Calculated properties

orthorhombic In$_3$GaN$_4$(010) surface (Pmn2$_1$) by DFT (r2SCAN) → E$_{surf}$ 1.50 J/m²
monoclinic bismuth arsenate (BiAsO$_4$) (P2$_1$/m) by DFT (r2SCAN) → electronic contribution to the dielectric constant from r2SCAN 4.18
cubic Laves phase lanthanum dialuminide(331) surface (Fd$\bar{3}$m) by DFT (r2SCAN) → E$_{vac}$ − E$_F$ 3.09 eV
hexagonal Cu$_3$Sc$_2$AlO$_6$ (P6$_3$/mcm) by DFT (r2SCAN) → shear elastic modulus 59 GPa, Young modulus 157 GPa
hexagonal MgZr$_{12}$CdC$_6$Te$_4$ (P$\bar{6}$) by DFT (r2SCAN) → theoretical density 6.86 g/cm3, cohesive energy 6.12 eV/atom, DOS at the Fermi level 0.304 per eV per atom
orthorhombic ZnGaPS (Pmn2$_1$) by hybrid DFT (HSE06) → theoretical smallest direct gap 2.75 eV, theoretical E$_{gap}$ with SO coupling 2.71 eV
tetragonal Pd$_2$AuPb (P4/mmm) by DFT (r2SCAN) → theoretical density 14.37 g/cm3, energy relative to the most stable decomposition products 50 meV atom⁻¹, cohesive energy 3.79 eV/atom, DOS at the Fermi level 0.48 per eV per atom
ZnGa2SnAs4 (I-42m) by r²SCAN+rVV10 → volume 23.7 Å3/atom